Simulation summary

Compound; Case; Functional; Remark; Result
gaseous W(OH)3; name: trihydroxotungsten; ωB97M-V without VV10//ωB97X-D3(BJ); a ground state's spin is unsure; dipole moment 1.11 D
gaseous NbF5(OMe2); -; PBE0-D3(BJ); -; "dipole moment 4.71 D; HOMO energy, E_HOMO -9.37 eV; computed HOMO/LUMO gap, ΔEH-L 6.84 eV; ZPE 246.6 kJ mol⁻¹; S°(298 K) 458 J/(mol K); harmonic vibrational frequency of the most intense IR band 679 cm⁻¹"